Simulation summary

crystal, case, functional, remark, ¹⁷O QCC (C_Q) [MHz], electric field gradient asymmetry parameter
amorphous InGaZnO4 (cooled at 270 K/ps), "O atom (bonded to 1 In, 1 Ga and 2 Zn; to 1 Ga and 2 Zn without the defect; 2.69 Å from the defect) at interstitial H (charge -1; as H on metal; nearest metals Zn at 1.6 Å, In at 1.9 Å, Zn at 2.9 Å, In at 3.1 Å and Ga at 3.2 Å)", r2SCAN meta-GGA, such values missed their lab check; a learned potential made the glass; usually not the lowest form at this charge, -4.29, 0.84